First-principles data

When a Ga atom (bonded to 4 O; 3.68 Å from the defect) at an O vacancy (charge 0; the missing O was bonded to 1 Ga and 2 Zn; nearest metals Ga at 1.4 Å, Zn at 1.6 Å, Zn at 2.2 Å, Ga at 3.1 Å and Ga at 3.5 Å) in amorphous oxide of Ga and Zn in the atomic ratio 1:1 is calculated with HSE06 on r2SCAN geometries (remark: such values missed their lab check; a learned potential made the glass), the C_Q(⁷¹Ga) is -23.9 MHz.
We ran HSE06 on r2SCAN geometries on a Ga atom (neighbours O at 1.80, 1.81, 1.87 and 1.88 Å; nearest metal Zn at 2.91 Å; 2.34 Å from the defect) at interstitial H (charge +1; as a hydroxyl; nearest metals Ga at 2.3 Å, Ga at 2.7 Å, Zn at 2.7 Å, In at 2.8 Å and Zn at 3.0 Å) in InGaZnO4 (amorphous, quench rate = 270 K/ps) (remark: such values missed their lab check; a learned potential made the glass) and found that its C_Q(⁷¹Ga) is -10.7 MHz and its asymmetry ηQ of the quadrupole coupling tensor is 0.49.
We ran HSE06 on r2SCAN geometries on a Ga atom (bonded to 5 O; 3.95 Å from the defect) at an O vacancy holding one H (charge +1; as H on metal; the missing O was bonded to 3 In and 1 Ga; nearest metals In at 2.1 Å, Ga at 2.2 Å, In at 2.3 Å, In at 2.7 Å and Zn at 3.0 Å) in amorphous In-Ga-Zn-O (In:Ga:Zn = 4:1:1) (remark: such values missed their lab check; a learned potential made the glass) and found that its C_Q(⁷¹Ga) is 10.4 MHz.
When a Ga atom (bonded to 4 O; 3.93 Å from the defect) at an O vacancy holding one H (charge -1; as H on metal; the missing O was bonded to 3 In and 1 Zn; nearest metals In at 2.2 Å, In at 2.2 Å, Zn at 2.3 Å, In at 2.3 Å and Ga at 3.2 Å) in amorphous In-Ga-Zn oxide (In:Ga:Zn = 4:2:3) is calculated with r2SCAN (remark: such values missed their lab check; a learned potential made the glass; it may ionize in a larger cell; metals trap two of the electrons, and in HSE06 such forms are almost never as stable as charge +1), the C_Q(⁷¹Ga) is 16.5 MHz and the asymmetry ηQ of the quadrupole coupling tensor is 0.86.
We ran r2SCAN on a Ga atom (bonded to 4 O; 2.83 Å from the defect) at an O vacancy (charge +2; the missing O was bonded to 1 Ga and 3 Zn; nearest metals Zn at 2.0 Å, Zn at 2.5 Å, Zn at 2.7 Å, Ga at 2.8 Å and Ga at 3.1 Å) in amorphous In-Ga-Zn oxide (In:Ga:Zn = 1:3:6) (remark: such values missed their lab check; a learned potential made the glass; includes a lasting rearrangement of the glass) and found that its C_Q(⁷¹Ga) is 22.0 MHz and its asymmetry ηQ of the quadrupole coupling tensor is 0.81.
We ran HSE06 on r2SCAN geometries on a Ga atom (bonded to 4 O; 3.12 Å from the defect) at interstitial H (charge -1; as H on metal; nearest metals Ga at 1.7 Å, Ga at 1.7 Å, Ga at 2.8 Å, Ga at 3.1 Å and Zn at 3.3 Å) in amorphous In-Ga-Zn-O (In:Ga:Zn = 2:1:1) (remark: such values missed their lab check; a learned potential made the glass; usually not the lowest form at this charge; the sign means little, as η is near 1) and found that its C_Q(⁷¹Ga) is 18.3 MHz.
We ran r2SCAN with semicore states on a Ga atom (bonded to 5 O at 1.89 to 2.03 Å) in amorphous In-Ga-Zn oxide (In:Ga:Zn = 1:3:2) (defect-free, quenched sample 5) (remark: such values missed their lab check; a learned potential made the glass) and found that its C_Q(⁷¹Ga) is 21.5 MHz.
When a Ga atom (bonded to 3 O and 1 H; to 4 O without the defect; 1.72 Å from the defect) at an O vacancy holding two H (charge +2; as one H on metal and a hydroxyl; the missing O was bonded to 1 In and 2 Ga; nearest metals Ga at 1.8 Å, Ga at 1.9 Å, In at 2.4 Å, Ga at 3.4 Å and In at 3.8 Å) in amorphous oxide of In and Ga in the atomic ratio 1:1 is calculated with r2SCAN (remark: such values missed their lab check; a learned potential made the glass), the C_Q(⁷¹Ga) is -29.9 MHz and the asymmetry ηQ of the quadrupole coupling tensor is 0.63.
We ran LAK on r2SCAN geometries on a Ga atom (bonded to 5 O; 3.58 Å from the defect) at interstitial H (charge -1; as H on metal; nearest metals Ga at 1.5 Å, Ga at 1.9 Å, Ga at 2.9 Å, Ga at 3.2 Å and Ga at 3.3 Å) in amorphous-phase Ga2O3 (remark: such values missed their lab check; a learned potential made the glass; usually not the lowest form at this charge) and found that its C_Q(⁷¹Ga) is 14.1 MHz.
When a Ga atom (bonded to 5 O; to 6 O without the defect; 2.25 Å from the defect) at an O vacancy (charge 0; the missing O was bonded to 3 Ga; nearest metals Ga at 1.5 Å, Ga at 1.7 Å, Ga at 2.3 Å, Ga at 3.1 Å and Zn at 3.1 Å) in amorphous In-Ga-Zn-O (In:Ga:Zn = 1:4:1) is calculated with HSE06 on r2SCAN geometries (remark: such values missed their lab check; a learned potential made the glass), the C_Q(⁷¹Ga) is -26.8 MHz.
When a Ga atom (bonded to 4 O at 1.83 to 1.89 Å) in amorphous In-Ga-Zn-O (In:Ga:Zn = 3:2:1) (defect-free, quenched sample 2) is calculated with HSE06 on r2SCAN geometries (remark: such values missed their lab check; a learned potential made the glass), the C_Q(⁷¹Ga) is 9.7 MHz.
When a Ga atom (bonded to 6 O; 2.85 Å from the defect) at interstitial H (charge -1; as H on metal; nearest metals Ga at 1.8 Å, In at 1.9 Å, In at 2.7 Å, Ga at 2.9 Å and Ga at 3.4 Å) in amorphous oxide of In and Ga in the atomic ratio 1:2 is calculated with r2SCAN (remark: such values missed their lab check; a learned potential made the glass; usually not the lowest form at this charge), the C_Q(⁷¹Ga) is 29.2 MHz and the asymmetry ηQ of the quadrupole coupling tensor is 0.14.
We ran HSE06 on r2SCAN geometries on a Ga atom (bonded to 4 O; 3.42 Å from the defect) at interstitial H (charge -1; as a hydroxyl; nearest metals Zn at 2.4 Å, Ga at 2.5 Å, Zn at 2.6 Å, Ga at 2.7 Å and Zn at 2.7 Å) in amorphous In-Ga-Zn-O (In:Ga:Zn = 1:2:1) (remark: such values missed their lab check; a learned potential made the glass; it may ionize in a larger cell; metals trap two of the electrons, and in HSE06 such forms are almost never as stable as charge +1) and found that its C_Q(⁷¹Ga) is 8.4 MHz.
When a Ga atom (bonded to 4 O; 2.48 Å from the defect) at interstitial H (charge +1; as a hydroxyl; nearest metals Ga at 2.3 Å, Ga at 2.5 Å, Zn at 2.6 Å, In at 2.7 Å and Zn at 3.2 Å) in amorphous In-Ga-Zn-O (In:Ga:Zn = 2:2:1) is calculated with HSE06 on r2SCAN geometries (remark: such values missed their lab check; a learned potential made the glass), the C_Q(⁷¹Ga) is -20.9 MHz.
When a Ga atom (with a share of the trapped electrons; neighbours O at 1.85, 1.90, 2.04 and 2.31 Å; nearest metal Ga at 2.46 Å; 1.59 Å from the defect) at an O vacancy (charge 0; the missing O was bonded to 3 Ga; nearest metals Ga at 1.5 Å, Ga at 1.6 Å, Ga at 2.2 Å, Ga at 3.5 Å and Ga at 3.9 Å) in amorphous In-Ga oxide (In:Ga = 1:5) is calculated with HSE06 on r2SCAN geometries (remark: such values missed their lab check; a learned potential made the glass), the C_Q(⁷¹Ga) is -26.1 MHz and the asymmetry ηQ of the quadrupole coupling tensor is 0.85.
When a Ga atom (bonded to 4 O; 3.04 Å from the defect) at an O vacancy holding two H (charge +2; as one H on metal and a hydroxyl; the missing O was bonded to 2 Ga and 1 Zn; nearest metals Ga at 1.8 Å, Ga at 1.9 Å, Zn at 2.3 Å, Zn at 2.7 Å and Zn at 3.6 Å) in amorphous oxide of Ga and Zn in the atomic ratio 1:2 is calculated with r2SCAN (remark: such values missed their lab check; a learned potential made the glass), the C_Q(⁷¹Ga) is 11.6 MHz and the asymmetry ηQ of the quadrupole coupling tensor is 0.76.
When a Ga atom (bonded to 5 O at 1.85 to 2.02 Å) in amorphous In-Ga-Zn oxide (In:Ga:Zn = 2:1:2) (defect-free, quenched sample 3) is calculated with LAK on r2SCAN geometries (remark: such values missed their lab check; a learned potential made the glass; the sign means little, as η is near 1), the C_Q(⁷¹Ga) is -11.0 MHz.
When a Ga atom (neighbours O at 1.89, 1.90, 1.91 and 1.96 Å; H at 1.68 Å; nearest metal Zn at 3.04 Å; 1.68 Å from the defect) at interstitial H (charge -1; as H on metal; nearest metals Ga at 1.7 Å, In at 1.9 Å, Zn at 2.2 Å, Ga at 3.0 Å and In at 3.4 Å) in amorphous In-Ga-Zn oxide (In:Ga:Zn = 3:1:2) is calculated with HSE06 on r2SCAN geometries (remark: such values missed their lab check; a learned potential made the glass; the structure isn't a minimum in HSE06; usually not the lowest form at this charge), the C_Q(⁷¹Ga) is 8.0 MHz and the asymmetry ηQ of the quadrupole coupling tensor is 0.66.
When a Ga atom (bonded to 4 O; 2.87 Å from the defect) at interstitial H (charge -1; as H on metal; nearest metals Zn at 1.7 Å, In at 1.9 Å, Zn at 2.7 Å, Ga at 2.9 Å and Zn at 3.4 Å) in amorphous In-Ga-Zn-O (In:Ga:Zn = 1:1:2) is calculated with LAK on r2SCAN geometries (remark: such values missed their lab check; a learned potential made the glass; usually not the lowest form at this charge; includes a lasting rearrangement of the glass), the C_Q(⁷¹Ga) is 14.4 MHz.
We ran HSE06 on r2SCAN geometries on a Ga atom (bonded to 4 O; 3.49 Å from the defect) at interstitial H (charge -1; as a hydroxyl; nearest metals Ga at 2.5 Å, In at 2.7 Å, In at 3.0 Å, In at 3.0 Å and In at 3.3 Å) in amorphous In-Ga-Zn-O (In:Ga:Zn = 3:1:1) (remark: such values missed their lab check; a learned potential made the glass; it may ionize in a larger cell; metals trap two of the electrons, and in HSE06 such forms are almost never as stable as charge +1; includes a lasting rearrangement of the glass) and found that its C_Q(⁷¹Ga) is 13.1 MHz.
When a Ga atom (bonded to 4 O at 1.83 to 1.87 Å) in amorphous oxide of Ga and Zn in the atomic ratio 2:1 (defect-free, quenched sample 2) is calculated with r2SCAN (remark: such values missed their lab check; a learned potential made the glass), the C_Q(⁷¹Ga) is 16.1 MHz and the asymmetry ηQ of the quadrupole coupling tensor is 0.72.
When a Ga atom (neighbours O at 1.81, 1.82, 1.85 and 1.91 Å; nearest metal In at 3.05 Å; 3.91 Å from the defect) at interstitial H (charge +1; as a hydroxyl; nearest metals In at 2.8 Å, Ga at 2.9 Å, In at 2.9 Å, In at 3.1 Å and In at 3.1 Å) in amorphous oxide of In and Ga in the atomic ratio 3:1 is calculated with LAK on r2SCAN geometries (remark: such values missed their lab check; a learned potential made the glass; includes a lasting rearrangement of the glass), the C_Q(⁷¹Ga) is 20.4 MHz and the asymmetry ηQ of the quadrupole coupling tensor is 0.50.
We ran LAK on r2SCAN geometries on a Ga atom (bonded to 5 O; 3.43 Å from the defect) at interstitial H (charge +1; as a hydroxyl; nearest metals Ga at 2.5 Å, Zn at 2.6 Å, Ga at 2.8 Å, Ga at 3.4 Å and Zn at 3.5 Å) in amorphous oxide of Ga and Zn in the atomic ratio 5:1 (remark: such values missed their lab check; a learned potential made the glass; includes a lasting rearrangement of the glass; the sign means little, as η is near 1) and found that its C_Q(⁷¹Ga) is -10.7 MHz.
When a Ga atom (bonded to 5 O; 3.37 Å from the defect) at an O vacancy holding one H (charge -1; as H on metal; the missing O was bonded to 2 In and 1 Ga; nearest metals Ga at 1.8 Å, In at 2.2 Å, In at 2.2 Å, Ga at 3.4 Å and In at 3.5 Å) in amorphous In-Ga-Zn-O (In:Ga:Zn = 2:3:1) is calculated with LAK on r2SCAN geometries (remark: such values missed their lab check; a learned potential made the glass; it may ionize in a larger cell; metals trap two of the electrons, and in HSE06 such forms are almost never as stable as charge +1; includes a lasting rearrangement of the glass), the C_Q(⁷¹Ga) is 9.2 MHz.